Computed values

Fe_2 on low-temperature (α) cristobalite SiO2(101), 4.9 F·nm⁻², prior to any reaction with the substrate by r2SCAN+rVV10 (remark: this method missed its lab check; the two forms lie at unlike depths, so it's no preference of shape; rests on an intact structure that is metastable against reacting with the surface; the heaped form may be barely stable, or a saddle; the flat form isn't level) -> energy difference between heaped or upright and flat-lying structures (former minus latter) 0.63 eV
a 6-atom Nb cluster on bare monoclinic HfO2(-111), unreacted with the surface by PBEsol (remark: the same calculation in r2SCAN+rVV10 missed its lab check; the flat form isn't level) -> energy difference between heaped or upright and flat-lying structures (former minus latter) -0.99 eV